r²SCAN gives La2Mg3Ru2 [C2/m] a real relative permittivity (n² − k²) at 633 nm of -1.3 and an imaginary part of the dielectric function at 633 nm of 24.